1. NbO5Ta (P21/m): PBE me* 0.58 m₀
2. CaO6Sn2Sr (P4/mmm): LDA me* 0.23 m₀
3. B4N3P (Imm2): PBEsol+D3(BJ) me* 0.33 m₀
4. GaInO3 (R-3), at p = 4 GPa: LDA me* 0.19 m₀
5. AlB2N3 (Cmc21), +1.6% biaxial strain in the (010) plane: PBE me* 0.93 m₀
6. O10Ta3V (Pm), at p = 6 GPa: WC (remark: doubtful) me* 1.32 m₀
7. Ce2O6Zr (Immm): PBE (remark: doubtful) me* 5.23 m₀
8. MoS2Te2W, two-dimensional structure, under an in-plane biaxial strain of +2%: r²SCAN me* 0.40 m₀
9. SrZrO3 (strontium zirconate) (Pnma), +1.5% uniaxial deformation along [010]: PBEsol me* 0.64 m₀
10. HfO6Sr2Ti (I4/m): revTPSS (remark: doubtful) me* 0.77 m₀
11. SnSiO4 (P21): PBE me* 0.62 m₀
12. Al3As2P (P3m1): revPBE+D3 me* 0.32 m₀
13. NaAgF2 (P3m1): r²SCAN me* 0.68 m₀
14. MoSSe, two-dimensional structure, +1.5% in-plane uniaxial strain perpendicular to the shortest lattice vector: GFN1-xTB (tight binding) me* 0.56 m₀
15. Ga3O7P (R3m): PBEsol+D3 me* 0.32 m₀
16. SnO2 (tin dioxide) (Pbcn), same cell size and shape as TiO2: LDA me* 0.25 m₀ [measured: unstrained SnO2 (P42/mnm): electron mass = 0.3 m_e (density-of-states)]